Simulation summary

Y4AsS3 (I4/mmm); the RPA on the bulk modulus (on r2SCAN's orbitals); RPA bulk modulus 99.1 GPa
GeSbSe (C2/m); r2SCAN+rVV10; volume per atom 28.3 Å³/atom
Ti4Cu2O (Fd-3m); r2SCAN; mass density 6.02 g/cm3; formation energy ΔE_cp relative to the most competing phases -37 meV/atom; energy of cohesion 5.17 eV atom⁻¹; total density of states (TDOS) at E_F 0.57 per eV per atom
Co2Ge (dicobalt germanide) (Pnma); r2SCAN; theoretical energy band gap 0.00 eV; vs measured: Co2Ge (hexagonal, P63/mmc): band gap 0 eV (metallic, no gap)